Simulation summary

[hybrid DFT (HSE06)] La2Au4Ag3 (space group #69): density of states within about 0.2 eV of the Fermi energy = 0.437 states/eV per atom
[hybrid DFT (HSE06)] Ru5Pt(11-20) surface (space group #187), t_film = 5.4 Å: density of states within about 0.2 eV of the Fermi energy = 0.801 states/eV per atom
[DFT (r2SCAN)] Hf2TiN (space group Immm), (010) surface, 10.2 Å film: density of states within about 0.2 eV of the Fermi energy = 0.639 states/eV per atom
[BLYP] La2Ir2Ni(100) surface (space group #71), t_film = 4.3 Å: density of states within about 0.2 eV of the Fermi energy = 1.297 states/eV per atom
[hybrid DFT (HSE06)] Y2SnC (space group #194): density of states within about 0.2 eV of the Fermi energy = 0.243 states/eV per atom
[HSE03+SOC] In3Te(11-20) surface (space group #166), t_film = 6.2 Å (remark: doubtful): density of states within about 0.2 eV of the Fermi energy = 0.239 states/eV per atom
[hybrid DFT (HSE06)] Ta2VRu5 (space group Pbam), (100) surface, 10.7 Å film: density of states within about 0.2 eV of the Fermi energy = 0.430 states/eV per atom
[DFT (LDA)] Y3Te2Se(100) surface (space group #139), t_film = 8.4 Å: density of states within about 0.2 eV of the Fermi energy = 0.786 states/eV per atom
[DFT (r2SCAN)] WCoGe (space group #189): density of states within about 0.2 eV of the Fermi energy = 0.515 states/eV per atom, spin polarization near EF = -16.14 %, largest atomic spin magnetic moment = 1.159 Bohr magnetons
[DFT-PBEsol] ScRuCoP2 (space group #119): density of states within about 0.2 eV of the Fermi energy = 0.440 states/eV per atom, arithmetic mean of the Voigt and Reuss shear moduli = 99.59 GPa, E_Hill = 256.1 GPa, second-order elastic constant C11 = 328.8 GPa, second-order elastic constant C12 = 133.2 GPa, second-order elastic constant C13 = 129.7 GPa
[DFT (LDA)] V3Mo4 (space group I4/mmm), (100) surface, 6.1 Å film: density of states within about 0.2 eV of the Fermi energy = 1.238 states/eV per atom
[optB88-vdW] HfTaS2Se2 (space group #8): density of states within about 0.2 eV of the Fermi energy = 0.370 states/eV per atom